Calculated properties

Calculations on the dissociation of adsorbed SiHF3 into adsorbed SiHF2 and F on Ru(0001) with rev-vdW-DF2 (remark: this method missed its lab check; the path may rise further; it probably has a faster way to split; only an estimate, as no saddle converged) yield a forward activation barrier from the adsorbed reactant of 0.72 eV and a transition-state energy referenced to the vapour-phase reactant of 0.51 eV.